DFT results

DFT (PBEsol) gives a sheet of BiSbTe3 a lattice parameter a of 4.281 Å, a b-axis length of 7.427 Å and an out-of-plane distance between the outermost atoms of 7.431 Å. DFT (PBE) predicts that molybdenum iron phosphide (MoFeP) (space group Pnma, no. 62) has a lattice parameter a of 5.892 Å, a b-axis length of 3.673 Å, a c lattice constant of 6.719 Å, a crystallographic density D$_{x}$ of 8.349 g/cm^3, an avg. NN distance r$_{NN}$ of 2.289 Å and a minimum interatomic distance of 2.217 Å. r2SCAN meta-GGA gives a gallium substitutional on silver (9-fold site) in MgYAg intermetallic (space group P31m, no. 157) (sublattice concentration 1/9) a lattice parameter a of 7.600 Å, a c lattice constant of 4.206 Å, an avg. dopant–NN distance (9 neighbors) of 3.030 Å and a change in cell volume per atom of -0.399 %. r2SCAN meta-GGA gives cadmium aluminum telluride (CdAl$_{2}$Te$_{4}$) (space group I4$_{1}$/amd, no. 141) a lattice parameter a of 8.360 Å and a c lattice constant of 11.80 Å. DFT (PBE) gives hafnium zirconium nitride (HfZrN$_{2}$) (space group P$\bar{1}$, no. 2) a lattice parameter a of 3.236 Å, a b-axis length of 5.588 Å and a c lattice constant of 5.608 Å. DFT-LDA predicts that O substituting for N (next to 3 Ge and 1 Zn) in ZnGeN2 (space group R3m) (1 in 14) has a lattice parameter a of 3.192 Å, a c lattice constant of 15.53 Å, an avg. dopant–NN distance (4 neighbors) of 2.064 Å and a change in cell volume per atom of 1.731 %. DFT (PBE) predicts that a vanadium substitutional on zirconium (site 1 of 2) in a sheet of Zr$_{2}$N$_{2}$ClBr (sublattice concentration 1/8) has a lattice parameter a of 3.614 Å, an out-of-plane distance between the outermost atoms of 6.408 Å, an avg. dopant–NN distance (4 neighbors) of 1.958 Å and a change in the in-plane area per atom of -1.820 %. DFT (PBEsol) predicts that gallium(III) phosphate (space group I$\bar{4}$, no. 82) has a lattice parameter a of 4.933 Å, a c lattice constant of 7.428 Å, a crystallographic density D$_{x}$ of 3.025 g/cm^3, an avg. NN distance r$_{NN}$ of 1.589 Å and a minimum interatomic distance of 1.542 Å. Experiment gives GaPO4 (trigonal, P3121) a density of 3.567 g/cm³. DFT (PBEsol) predicts that Ru substituting for Fe (next to 4 Fe, 2 Ni, 2 Pd and 4 Pt) in Fe3PtPdNi (space group Amm2) (1 in 18) has a lattice parameter a of 3.707 Å, a b-axis length of 3.698 Å, a c lattice constant of 11.00 Å, an avg. dopant–NN distance (12 neighbors) of 2.633 Å and a change in cell volume per atom of 0.551 %. DFT (PBE) gives a lead substitutional on gallium (site 3 of 3) in magnesium scandium gallium oxide (Mg$_{2}$ScGa$_{3}$O$_{8}$) (space group Cm, no. 8) (sublattice concentration 1/6) a lattice parameter a of 17.31 Å, a b-axis length of 3.404 Å, a c lattice constant of 5.772 Å, an avg. dopant–NN distance (5 neighbors) of 2.217 Å and a change in cell volume per atom of 6.596 %. DFT (PBEsol) gives a carbon substitutional on nitrogen (site 1 of 3) in yttrium scandium nitride (Y$_{2}$Sc$_{3}$N$_{5}$) (space group Immm, no. 71) (doped with 10% carbon) a lattice parameter a of 3.285 Å, a b-axis length of 4.674 Å, a c lattice constant of 16.44 Å, an avg. dopant–NN distance (6 neighbors) of 2.342 Å and a change in cell volume per atom of 1.104 %. DFT (PBEsol) gives scandium gallium nitride (ScGaN$_{2}$) (space group Fd$\bar{3}$m, no. 227) a lattice parameter a of 8.707 Å, a crystallographic density D$_{x}$ of 5.744 g/cm^3, an avg. NN distance r$_{NN}$ of 2.162 Å and a minimum interatomic distance of 2.148 Å.